Calculated properties

formula; space group; system; functional; theoretical Eg (direct) [eV]
Zn4S3Se; Pm; -0.75% uniaxial strain along [001]; HSE06@PBE; 2.952